DFT results

## HfB2 (P6/mmm), Be migration by the interstitial mechanism
r2SCAN results
remark: not checked against measurements; may not be converged with the cell's size
solution energy at the highest saddle (against bulk Be): 7.98 eV

## WSi2 (I4/mmm), Cd migration by the interstitial mechanism
PBEsol on r2SCAN geometries results
remark: not checked against measurements; may not be converged with the cell's size; a lower, disordered structure isn't counted
solution energy at the highest saddle (against bulk Cd): 9.16 eV